Calculated properties

compound	space group	functional	net spin moment [μ_B/atom]
SrSc3(BO3)4	R32, No. 155	r²SCAN	0.05
CuMg2O3	C2/m, No. 12	r²SCAN	0.00
Ba2Cu2FeF12	P-1, No. 2	r²SCAN+U	0.00
NbO2	P21/c, No. 14	r²SCAN	0.00
NiC6N2H4Br2	Pmc21, No. 26	r²SCAN+rVV10	0.13
BaCuCoF6	C2, No. 5	r²SCAN+U	0.00
VCoP	Pnma, No. 62	r²SCAN	0.00
Ag3(AsF6)F6	P-1	r²SCAN	0.00
Eu2H3Cl	P-3m1	r²SCAN	2.33
AgSb2F12	P-1, No. 2	r²SCAN+rVV10	0.00
Ca2NiRuO6	C2/m, No. 12	r²SCAN+U	0.40
SrCo2(PO4)2	P-1, No. 2	r²SCAN+U	0.00
CaFeO2Cl	C2/m, No. 12	r²SCAN+U	0.00
CoBr2·2H2O	C2/m, No. 12	r²SCAN+U+rVV10	0.00
KNpO2(NO3)3	C2/c, No. 15	r²SCAN	0.06
AgCoF6	P-1	r²SCAN+U+rVV10	0.00
Cs4K2CuSi2O8	P42/mnm, No. 136	r²SCAN	0.06
Mg2AlCr3S8	R-3m	r²SCAN	0.00
Sr2Pb2EuCu3O8	P4/mmm, No. 123	r²SCAN	0.00
Mg2VF6	P42/mnm, No. 136	r²SCAN+U	0.33
Ca2Fe9O13	C2/m, No. 12	r²SCAN+U	0.00
FeHfF6	Immm	r²SCAN+U	0.00
W2NCl8	P-1	r²SCAN+U+rVV10	0.09
orthorhombic CuGeO3	-	r²SCAN+rVV10	0.00